Within LDA on r²SCAN+rVV10 geometries, a ferroelectric Pca2_1 Hf0.5Zr0.5O2(001) film sandwiched between Ti-terminated TiN(111) electrodes under short-circuit conditions (8 cation planes thick, ordered alloy, rock-salt TiN strained to fit the film, abrupt single-domain model, polarization counted from cubic fluorite, with Ta in place of the metal of the electrode's first plane at its top interface) (remark: not checked against measurements) is found to have a difference between the polarities in the two interfaces' mean electron barrier (polarized up minus down) of 0.36 eV and an energy difference between the polarities (polarized up minus down) of -0.10 J/m².